Computed values

compound & system & theory & remark & segregation energy from its most stable site in bulk Cu (negative if bound) (most stable site) [eV] \\
\hline
Cl segregated at the fcc Cu Σ5 (310)[001] symmetric tilt GB & 1.24 solute atoms per nm² & GGA-PBEsol & the same calculation in r2SCAN missed its lab check & -1.10 \\